First-principles data

Compound & Space group & Method & Remark & Energy of mixing ΔE$_{mix}$ (reference states: Ba$_{2}$SrAlO and Ba$_{2}$SrGaO, both in space group P4/mmm) [meV atom⁻¹] \\
\hline
Ba4Sr2AlGaO2 & I4/mmm & HISS & doubtful: the cell and its end members may not have kept one structure & 0.190 \\